Calculated properties

crystal & system & functional & remark & result \\
\hline
a-Si3N4 with 4.3 NH2/nm² and 4.3 NH/nm² & reaction Ru(PhEt)(Et-chd) → Ru(PhEt)* + Et-chd (Ru(PhEt)(Et-chd) = (1-ethyl-1,4-cyclohexadiene)(ethylbenzene)ruthenium) at a full inhibitor layer of acetylacetone (enol) (bound by Hacac + NH2* → C5H7O2* + NH3; 3.4 per nm²), surface cell area 1.16 nm², p = 10 Pa & transition-state theory on r2SCAN+rVV10 & not checked against measurements; crowded by its periodic images; from a constrained structure, not a true saddle; its edge-sharing tetrahedra may be unusually reactive; one patch of a glass that a learned potential made; the final products' energy is unknown; the slab has a lower form; with estimated vibrations & log10 of the net rate per site in s⁻¹, ignoring competing reactions (150 °C) -56.8; log10 of the net rate per site in s⁻¹, ignoring competing reactions (250 °C) -45.8; log10 of the net rate per site in s⁻¹, ignoring competing reactions (350 °C) -38.3 \\
clean Cu(111) & reaction MoCl5 → MoCl5* (between the inhibitors) at a full inhibitor layer of acetic acid (bound by AcOH → C2H3O2* + ½ H2; 6.7 per nm²), less one molecule per cell,, surface cell area 1.48 nm², p = 10 Pa & transition-state theory on rev-vdW-DF2//r2SCAN+rVV10 & not checked against measurements; from a constrained structure, not a true saddle; the adsorbed precursor is ionized, so this holds only at about one per cell; the inhibitors move aside, over an unknown barrier; the product can fall back, so it assumes a further step that takes 1 s; the top may be a constrained point on the way into the layer; with estimated vibrations & log10 of the net rate per site in s⁻¹, ignoring competing reactions (250 °C) 0.3; log10 of the net rate per site in s⁻¹, ignoring competing reactions (400 °C) -2.8; log10 of the net rate per site in s⁻¹, ignoring competing reactions (550 °C) -4.7 \\
clean Ru(0001) & reaction Ru(tmm)(CO)3 → C7H5O3Ru* + H* (by C-H scission; Ru(tmm)(CO)3 = tricarbonyl(trimethylenemethane)ruthenium) at a full inhibitor layer of bis(dimethylamino)dimethylsilane (bound by SiMe2(NMe2)2 → SiC6H17N2* + ½ H2; 1.9 per nm²), surface cell area 1.57 nm², p = 10 Pa & transition-state theory on r2SCAN+rVV10 & not checked against measurements; an unconfirmed saddle; assumes that the H is carried off; the inhibitors move aside, over an unknown barrier; with estimated vibrations & log10 of the net rate per site in s⁻¹, ignoring competing reactions (150 °C) -4.2; log10 of the net rate per site in s⁻¹, ignoring competing reactions (250 °C) -3.7; log10 of the net rate per site in s⁻¹, ignoring competing reactions (350 °C) -3.3 \\
clean Mo(110) & reaction Mo(CO)6 → Mo(CO)5* + CO* at a full inhibitor layer of 1-octanethiol (bound by OctSH → C8H17S* + ½ H2; 5.9 per nm²), surface cell area 1.54 nm², p = 10 Pa & transition-state theory on optB88-vdW//r2SCAN+rVV10 & not checked against measurements; from a constrained structure, not a true saddle; the final products' energy is unknown; the inhibitors move aside, over an unknown barrier; the top may be a constrained point on the way into the layer; with estimated vibrations & log10 of the net rate per site in s⁻¹, ignoring competing reactions (150 °C) -76.1; log10 of the net rate per site in s⁻¹, ignoring competing reactions (250 °C) -61.7; log10 of the net rate per site in s⁻¹, ignoring competing reactions (350 °C) -51.8 \\